DFT results

When P21/c-Hf0.5Zr0.5O2 (in-plane cell vectors of the polar phase's (011) plane scaled by +1% biaxial strain, own orientation of lowest energy, one special quasi-random Hf16Zr16O64 cell) is calculated with r2SCAN meta-GGA (remark: not checked against measurements), the ΔE vs. polar Pca21 film is 59.6 meV per formula unit.
When Sc-doped tetragonal (P42/nmc) HfO2 with Sc on 6.25% of cation sites and compensating vacancies on 1.56% of O sites (in-plane cell vectors of the polar phase's (111) plane scaled by -3% biaxial strain, own orientation of lowest energy, one special quasi-random Hf30Sc2O63 cell) is calculated with r2SCAN meta-GGA (remark: the same calculation in r2SCAN+rVV10 missed its lab check; the tetragonal cell is distorted, and is tetragonal only on average), the ΔE vs. polar Pca21 film is -33.4 meV per formula unit.
We ran DFT (PBEsol) on HfO2 + 12.5 at.% Al (cation basis), orthorhombic Pbca, antipolar, with 3.12% of O sites empty to balance the dopant charge (in-plane cell vectors of the polar phase's (001) plane scaled by +2% biaxial strain, own orientation of lowest energy, one special quasi-random Hf28Al4O62 cell) (remark: not checked against measurements; a more distorted form of the stress-free polar phase is lower) and found that its ΔE vs. polar Pca21 film is 18.9 meV per formula unit.
We ran DFT-LDA on N:HfO2 (antipolar Pbca, N on 3.12% of anion sites, compensating V_O on 1.56% of O sites) (in its most stable orientation for a coherent match to the (111) plane of the polar polymorph under -2% biaxial strain, Hf32O61N2 supercell) (remark: not checked against measurements) and found that its ΔE vs. polar Pca21 film is -15.1 meV per formula unit.
When (La, Nb) co-doped monoclinic ZrO2 (P21/c) with 6.25% La and 6.25% Nb on the cation sites (in-plane cell vectors of the polar phase's (001) plane scaled by +2% biaxial strain, own orientation of lowest energy, one special quasi-random Zr28La2Nb2O64 cell) is calculated with r2SCAN+rVV10 (remark: not checked against measurements), the ΔE vs. polar Pca21 film is -44.5 meV per formula unit.
We ran HSE06 on r2SCAN+rVV10 geometries on tetragonal (P42/nmc) ZrO2 with Sn on 6.25% of the cation sites (clamped to the polar phase's (001) plane at -2% biaxial strain, in its own lowest orientation, one quasi-random Zr30Sn2O64 cell) (remark: the same calculation in r2SCAN+rVV10 missed its lab check) and found that its ΔE vs. polar Pca21 film is 22.8 meV per formula unit.
When neodymium-doped ZrO2, monoclinic P21/c polymorph, 6.25% cation-site substitution, 1.56% of O sites vacant as compensation (in-plane cell vectors of the polar phase's (001) plane scaled by 0% biaxial strain, own orientation of lowest energy, one special quasi-random Zr30Nd2O63 cell) is calculated with DFT-LDA (remark: not checked against measurements), the ΔE vs. polar Pca21 film is -14.6 meV per formula unit.
When polar orthorhombic (Pca21) HfO2 with Y on 6.25% of the cation sites and Ta on 6.25% of the cation sites (clamped to the polar phase's (001) plane at 0% biaxial strain, in its own lowest orientation, one quasi-random Hf28Y2Ta2O64 cell) is calculated with r2SCAN meta-GGA (remark: not checked against measurements), the ΔE vs. polar Pca21 film is 0.0 meV per formula unit.
When yttrium-doped HfO2, monoclinic P21/c polymorph, 6.25% cation-site substitution, 1.56% of O sites vacant as compensation (in-plane cell vectors of the polar phase's (001) plane scaled by -2% biaxial strain, own orientation of lowest energy, one special quasi-random Hf30Y2O63 cell) is calculated with HSE06 on r2SCAN+rVV10 geometries (remark: not checked against measurements), the ΔE vs. polar Pca21 film is -42.2 meV per formula unit.
We ran r2SCAN meta-GGA on monoclinic (P21/c) ZrO2 with La on 6.25% of the cation sites and compensating vacancies on 1.56% of the O sites (clamped to the polar phase's (001) plane at -2% biaxial strain, in its own lowest orientation, one quasi-random Zr30La2O63 cell) (remark: not checked against measurements) and found that its ΔE vs. polar Pca21 film is -14.2 meV per formula unit.
We ran r2SCAN+rVV10 on t-phase Hf0.5Zr0.5O2 (space group P42/nmc) with 12.5 cation% Ti (in-plane cell vectors of the polar phase's (111) plane scaled by +2% biaxial strain, own orientation of lowest energy, one special quasi-random Hf14Zr14Ti4O64 cell) (remark: this method missed its lab check; the tetragonal cell is distorted, and is tetragonal only on average) and found that its ΔE vs. polar Pca21 film is 8.4 meV per formula unit.
When Nd-doped tetragonal (P42/nmc) HfO2 with Nd on 6.25% of cation sites and compensating vacancies on 1.56% of O sites (in-plane cell vectors of the polar phase's (001) plane scaled by -2% biaxial strain, own orientation of lowest energy, one special quasi-random Hf30Nd2O63 cell) is calculated with r2SCAN+rVV10 (remark: this method missed its lab check; the tetragonal cell is distorted, and is tetragonal only on average), the ΔE vs. polar Pca21 film is 36.3 meV per formula unit.